DFT results

With HSE06 on r2SCAN+rVV10 geometries, we obtain for perovskite CaTiO3 with 4 Hf for Ti in 8 formula units (one quasi-random cell, stress-free) (remark: not checked against measurements) an E − 0.5 E(perovskite CaTiO3) − 0.5 E(perovskite CaHfO3) of 76.4 meV per formula unit.